DFT results

GGA-PBEsol run on rhombohedral LuSc3C3 (lutetium scandium carbide) (R3c, #161) finished: modulus of rigidity = 68 GPa, Young's modulus (Y) = 171 GPa
r2SCAN+rVV10 run on triclinic Cs4K4CrO5N9F (P1, #1) finished: modulus of rigidity = 6 GPa, Young's modulus (Y) = 17 GPa
r²SCAN run on rhombohedral intermetallic Fe5CoPt2 (R-3m, #166) finished: modulus of rigidity = 64.4 GPa, Young's modulus (Y) = 174 GPa
r²SCAN run on orthorhombic AuAsO3 (Pnna, #52) finished: modulus of rigidity = 6 GPa, Young's modulus (Y) = 16 GPa
r²SCAN run on Ta3Ni4Sn4 (I-42m) finished: modulus of rigidity = 61 GPa, Young's modulus (Y) = 160 GPa
r²SCAN run on orthorhombic CaMnGe (calcium manganese germanide) (Pnma, #62) finished: modulus of rigidity = 46 GPa, Young's modulus (Y) = 109 GPa
r2SCAN+rVV10 run on rhombohedral Al4ZnAs4Se (R3m, #160) finished: modulus of rigidity = 41 GPa, Young's modulus (Y) = 105 GPa
r²SCAN run on tetragonal Nb11O13 (niobium oxide) (P4/mmm, #123) finished: modulus of rigidity = 128 GPa, Young's modulus (Y) = 327 GPa
r²SCAN run on Mg2NbN3 (C2/c) finished: modulus of rigidity = 76 GPa, Young's modulus (Y) = 197 GPa
r²SCAN run on chalcopyrite zinc tin diphosphide (I-42d, #122) finished: modulus of rigidity = 44 GPa, Young's modulus (Y) = 109 GPa
r²SCAN run on LiTi3CN3 (Pm-3m) finished: modulus of rigidity = 199 GPa, Young's modulus (Y) = 475 GPa
r2SCAN+U run on orthorhombic CoBrCl (I2_12_12_1, #24) finished: modulus of rigidity = 6 GPa, Young's modulus (Y) = 14 GPa
r²SCAN run on hexagonal Mg4Ti3VN8 (magnesium titanium vanadium nitride) (P6_3/mmc, #194) finished: modulus of rigidity = 161 GPa, Young's modulus (Y) = 388 GPa
GGA-PBEsol run on rhombohedral Mg3Nb4CrC8 (magnesium niobium chromium carbide) (R-3m, #166) finished: modulus of rigidity = 143 GPa, Young's modulus (Y) = 353 GPa
r2SCAN+rVV10 run on B-Ta2O5 (C2/c), no spin finished: modulus of rigidity = 78.6 GPa, Young's modulus (Y) = 199 GPa; vs expt.: Ta2O5 (amorphous): Young's modulus = 140 GPa (film); Ta2O5 (phase not stated): shear modulus = 58 GPa (effective C44 of textured sputtered film, surface acoustic waves)
r²SCAN run on Ge2ON2 (C2/m) finished: modulus of rigidity = 132 GPa, Young's modulus (Y) = 329 GPa
r2SCAN+rVV10 run on tetragonal Bi3O2S2Cl (I4mm, #107) finished: modulus of rigidity = 29 GPa, Young's modulus (Y) = 76 GPa
r²SCAN run on TiGeO4 (P2/c) finished: modulus of rigidity = 119 GPa, Young's modulus (Y) = 308 GPa
r2SCAN+rVV10 run on tetragonal MgMn2Te3 (magnesium manganese telluride) (I4/mmm, #139) finished: modulus of rigidity = 16 GPa, Young's modulus (Y) = 41 GPa
r²SCAN run on tetragonal Sr4Ti3VN8 (strontium titanium vanadium nitride) (P4mm, #99) finished: modulus of rigidity = 53 GPa, Young's modulus (Y) = 140 GPa
r²SCAN run on tetragonal intermetallic MnFe (P4/nmm, #129) finished: modulus of rigidity = 65 GPa, Young's modulus (Y) = 157 GPa
r2SCAN+U run on trigonal RhSc3FeCu3O9 (P3m1, #156) finished: modulus of rigidity = 50 GPa, Young's modulus (Y) = 135 GPa
r²SCAN run on monoclinic ScGaAl2O6 (scandium gallium aluminum oxide) (Cm, #8) finished: modulus of rigidity = 86 GPa, Young's modulus (Y) = 223 GPa
r²SCAN run on orthorhombic BiGaO3 (bismuth gallium oxide) (Cmcm, #63) finished: modulus of rigidity = 67 GPa, Young's modulus (Y) = 173 GPa
r²SCAN run on CaBe2As2 (P-3m1) finished: modulus of rigidity = 55 GPa, Young's modulus (Y) = 132 GPa
r2SCAN+U run on monoclinic vanadium(III) oxyfluoride (VOF) (P2_1/c, #14) finished: modulus of rigidity = 67 GPa, Young's modulus (Y) = 176 GPa
r2SCAN+U run on cubic Cu6SnO8 (copper tin oxide) (Fm-3m, #225) finished: modulus of rigidity = 42 GPa, Young's modulus (Y) = 114 GPa
r²SCAN run on CoFe3N4 (P-43m) finished: modulus of rigidity = 55 GPa, Young's modulus (Y) = 149 GPa
r²SCAN run on hexagonal Ti2Fe3Si (titanium iron silicide) (P6_3/mmc, #194) finished: modulus of rigidity = 113 GPa, Young's modulus (Y) = 274 GPa
r²SCAN run on Ti3MnC2 (P63/mmc) finished: modulus of rigidity = 101 GPa, Young's modulus (Y) = 238 GPa
r²SCAN run on orthorhombic VNiB (vanadium nickel boride) (Cmcm, #63) finished: modulus of rigidity = 163 GPa, Young's modulus (Y) = 405 GPa
r²SCAN run on tetragonal intermetallic LaMn2Au4 (I4/mmm, #139) finished: modulus of rigidity = 34 GPa, Young's modulus (Y) = 93 GPa